Crystal & Space group & System & Method & Remark & Result \\
\hline
V₂MoO₇ (100) & P2₁3 & - & r2SCAN+U & - & H₂O adsorption energy at a metal or metalloid cation site -1.04 eV; NH₃ adsorption energy at a metal or metalloid cation site -1.37 eV; H₂O adsorption energy minus NH₃ adsorption energy on a metal/metalloid cation 0.33 eV \\
Ir₂Mo₃O₁₂ (211) & Ia-3d & on: cation & r2SCAN+U & - & H₂O adsorption energy at a metal or metalloid cation site -1.66 eV; NH₃ adsorption energy at a metal or metalloid cation site -2.47 eV; H₂O adsorption energy minus NH₃ adsorption energy on a metal/metalloid cation 0.82 eV \\
Ag2MoO4 & Fd-3m & (100) surface, on: cation & r2SCAN+U & - & H₂O adsorption energy at a metal or metalloid cation site -0.55 eV; NH₃ adsorption energy at a metal or metalloid cation site -0.81 eV; H₂O adsorption energy minus NH₃ adsorption energy on a metal/metalloid cation 0.26 eV \\
WMo₂O₈ (100) & C2/m & - & r2SCAN+U+rVV10 & - & H₂O adsorption energy at a metal or metalloid cation site -0.84 eV; CO adsorption energy minus H₂O adsorption energy on a metal/metalloid cation 0.44 eV; CO adsorption energy at a metal or metalloid cation site -0.40 eV \\
ramsdellite titanium dioxide (100) & Pnma & on: cation & r2SCAN+U & - & H₂O adsorption energy at a metal or metalloid cation site -1.10 eV; NH₃ adsorption energy at a metal or metalloid cation site -1.28 eV; H₂O adsorption energy minus NH₃ adsorption energy on a metal/metalloid cation 0.18 eV \\
Mg₁₃Ni₄VO₁₈ (001) & C2 & - & r2SCAN+U & - & H₂O adsorption energy at a metal or metalloid cation site -0.67 eV; CO adsorption energy at a metal or metalloid cation site -1.26 eV; CO adsorption energy minus H₂O adsorption energy on a metal/metalloid cation -0.59 eV \\
NiTi₈O₁₈ (001) & C2/m & on: cation & r2SCAN & - & H₂O adsorption energy at a metal or metalloid cation site -1.09 eV; NH₃ adsorption energy at a metal or metalloid cation site -1.74 eV; H₂O adsorption energy minus NH₃ adsorption energy on a metal/metalloid cation 0.66 eV \\
Ca2ScOsO6 & P21/c & (112) surface, on: cation & r2SCAN & with the H2O split & H₂O adsorption energy at a metal or metalloid cation site -2.46 eV; CO adsorption energy minus H₂O adsorption energy on a metal/metalloid cation 0.84 eV \\